First-principles data

| compound | system | theory | remark | result |
|---|---|---|---|---|
| fluorinated (-111) facet of m-HfO<sub>2</sub> (θ_F = 18.3 nm⁻²) | surface Hf atom (bonded to 4 F and O, and to C of the adsorbate; 0.2 Å below the adsorbate-free surface's top heavy atom) beside reacted InMe3 (split into C2H6In (on F) and CH3 (on Hf)), at a coverage of 0.76/nm² | r2SCAN ΔSCF on r2SCAN+rVV10 geometries | its lab check passed, but had no case like this; the surface is metastable, as it has a lower form; other products may be lower; less sure for a transition metal in a compound | XPS chemical shift of Hf 4f7/2 from the substrate component 0.59 eV; initial-state component of the Hf 4f7/2 binding energy shift with respect to the substrate line -0.04 eV; Hf 4f7/2 XPS shift due to final-state effects, measured from the substrate's own peak 0.63 eV |
| α-cristobalite SiO<sub>2</sub>(101) with 4.9 Q³ silanols/nm² | Hf atom (bonded to 4 Cl, and to 2 O of the surface) of intact adsorbed HfCl4, at a coverage of 0.61/nm² | r2SCAN ΔSCF on r2SCAN+rVV10 geometries | not checked against measurements; less sure for a transition metal in a compound | XPS chemical shift of Hf 4f7/2 vs. Hf bonded to 4 Cl in HfCl<sub>4</sub>(g) -0.80 eV; initial-state Hf 4f7/2 chemical shift referenced to Hf bonded to 4 Cl atoms in the free HfCl<sub>4</sub> molecule -0.03 eV; final-state relaxation contribution to the Hf 4f7/2 chemical shift from hafnium bonded to 4 chlorine atoms in the free HfCl<sub>4</sub> molecule -0.77 eV |
| (OH + H)/Si(100)-(2×1) (one pair per dimer, all OH on one side of the row) | Hf atom (bonded to 4 I, and to O of the surface) of intact adsorbed HfI4, at a coverage of 0.85/nm² | r2SCAN ΔSCF on r2SCAN+rVV10 geometries | not checked against measurements; less sure, as electrons probably drifted into a level that the hole pulls down; less sure for a transition metal in a compound | XPS chemical shift of Hf 4f7/2 vs. Hf bonded to 4 I in HfI<sub>4</sub>(g) -1.73 eV; final-state relaxation contribution to the Hf 4f7/2 chemical shift from hafnium bonded to 4 iodine atoms in the free HfI<sub>4</sub> molecule -1.18 eV |
| β-Si<sub>3</sub>N<sub>4</sub>(0001) (6.0 NH<sub>2</sub>/nm², 6.0 NH/nm²) | Hf atom (in AlCl2H5HfN3; bonded to 3 N, and to 4 N of the surface) of the adsorbed product of the step Hf-N-H* + AlCl3 → Hf-N-AlCl2* + HCl (earlier: HfCl4 binds at N-H and loses Cl as HCl, then NH3 replaces the grafted group's Cl with NH2, releasing HCl (three times)), at a coverage of 0.67/nm² | PBEsol ΔSCF on r2SCAN+rVV10 geometries | not checked against measurements; the product may have lower forms; less sure for a transition metal in a compound | XPS chemical shift of Hf 4f7/2 vs. Hf bonded to 4 Cl in HfCl<sub>4</sub>(g) -4.87 eV |
| hydroxylated monoclinic ZrO2(-111), with 4.5 bridging OH per nm² | Hf atom (bonded to 4 Cl, and to 2 O of the surface) of intact adsorbed HfCl4, coverage 0.75 per nm² | PBEsol ΔSCF on r2SCAN+rVV10 geometries | not checked against measurements; a bond of the surface opens; less sure for a transition metal in a compound | XPS chemical shift of Hf 4f7/2 vs. Hf bonded to 4 Cl in HfCl<sub>4</sub>(g) -2.55 eV |